ωB97X-D3(BJ) run on gaseous InCl(OH), name: chloro(hydroxo)indium finished: zero-point energy = 0.370 eV
transition-state theory on r2SCAN+rVV10 run on bare TiN(100), HfCl4 adsorbed, 1.16 nm² cell (remark: not checked against measurements) finished: activation energy for molecular desorption from the Arrhenius equation at 250 °C = 3.56 eV, base-10 logarithm of the Arrhenius A factor for non-dissociative desorption in s⁻¹ at 250 °C = 18.3, 150 °C rate constant for desorption as the intact molecule, as log10(k/s⁻¹) = -24.1, 250 °C rate constant for desorption as the intact molecule, as log10(k/s⁻¹) = -16.0, 350 °C rate constant for desorption as the intact molecule, as log10(k/s⁻¹) = -10.5, 450 °C rate constant for desorption as the intact molecule, as log10(k/s⁻¹) = -6.6
CCSD(T)//ωB97X-D3(BJ) run on the gas-phase dissociative ionization e⁻ + CrO3 → CrO2 + O⁺ + 2 e⁻ (remark: not checked against measurements; some of this molecule's thresholds have a large triples correction) finished: thermodynamic energy threshold E_thr at 0 K = 18.38 eV
ωB97M-V//ωB97X-D3(BJ) run on gaseous WSF4, name: tetrafluorosulfidotungsten finished: W 5d AO contribution to the excess-electron MO (optimized anion) = 72 %, F 2p AO contribution to the excess-electron MO (optimized anion) = 22 %, excess-electron orbital weight outside the occupied free-atom shells (relaxed anion) = 6 %, r_rms (added-electron orbital, anion at its optimized geometry) = 1.3 Å
ωB97X-D3(BJ) run on gaseous Ti(OEt)2, name: diethoxotitanium finished: Hirshfeld charge q(Ti) = 0.46 e, Hirshfeld charge on each ethoxo ligand = -0.23 e, Hirshfeld Nα − Nβ for the Ti atom = 1.96, Hirshfeld spin population on each ethoxo ligand = 0.02
HSE06 on r2SCAN geometries run on Si (Fd-3m), Fe interstitial at the perfect screw (0°) dislocation, Burgers vector 1/2⟨110⟩, line along ⟨110⟩, core structure: glide set, reconstructed with a double period, one defect per 15.4 Å of line (remark: the same calculation in r2SCAN missed its lab check) finished: Eb to the dislocation (Eb > 0 attractive), EF − E_VBM = 0.22 eV = 0.11 eV, Eb to the dislocation (Eb > 0 attractive), EF − E_VBM = 0.95 eV = 0.44 eV
r2SCAN+rVV10 run on free-standing 2H-MoS2 monolayer with Ba at the Mo site (remark: such values missed their lab check) finished: E(-/2-) - E_VBM = 2.00 eV, E_CBM - E(-/2-) = -0.23 eV, (-1/-2) charge transition level relative to the vacuum level = -4.16 eV
scalar-relativistic r2SCAN run on two-atom system of uncharged Ni and Br in free space, lowest state found, φ defined by V(r) = (Z_1Z_2e²/4πε_0r)φ(r) (remark: not checked against measurements) finished: screening function at an interatomic distance of 0.6 Å = 0.0369, screening function at an interatomic distance of 0.7 Å = 0.0250, screening function at an interatomic distance of 0.8 Å = 0.0165, screening function at an interatomic distance of 0.9 Å = 0.0107, screening function at an interatomic distance of 1 Å = 0.00702, screening function at an interatomic distance of 1.1 Å = 0.00469
r2SCAN+rVV10 run on non-crystalline Si3N4 with 4.3 surface NH2 and 4.3 surface NH per square nanometer, reaction MoCl5 → MoCl5* (in which the surface's Si-N bond parts), supercell area of 1.16 nm² (remark: this method missed its lab check on barriers; includes a surface proton's move; its edge-sharing tetrahedra may be unusually reactive; one patch of a glass that a learned potential made; the slab has a lower form) finished: activation barrier from the adsorbed state = 1.49 eV
r²SCAN run on AlN (P63mc), mode I cleavage on (10-10), hexagonal wurtzite, split between atomic layers originally 1.79 Å apart, Al and N in both surface layers finished: cleavage stress σ at an opening of 0.15 Å (unrelaxed) = 28.6 GPa, cleavage stress σ at an opening of 0.3 Å (unrelaxed) = 41.0 GPa, cleavage stress σ at an opening of 0.45 Å (unrelaxed) = 44.5 GPa, cleavage stress σ at an opening of 0.6 Å (unrelaxed) = 43.3 GPa, cleavage stress σ at an opening of 0.8 Å (unrelaxed) = 38.3 GPa, cleavage stress σ at an opening of 1.05 Å (unrelaxed) = 30.1 GPa
BEEF-vdW on rev-vdW-DF2 geometries run on bare Mo(110), ordered monolayer of the carboxylic acid C7H6O2 (R-COOH → RCOO* + ½ H2, R = phenyl), 4.09 molecules per nm², 2 per cell (remark: not checked against measurements; a carboxylate has bent over, and binds through its carbon too) finished: energy of reaction per attached molecule starting from the unfunctionalised substrate and the gas (negative if downhill) = -1.92 eV
r²SCAN run on NiSi (Pnma), Mn on Si's site finished: ΔV_rel, 192-site supercell = 2.7 Å^3, nearest defect atom–Ni distance = 2.41 Å, displacement of the Mn defect atom from its site center = 0.19 Å, Bader net charge of the manganese atom forming the defect = 0.80 e, m_loc(Mn defect), sign relative to the total moment of the cell = 3.91 μ_B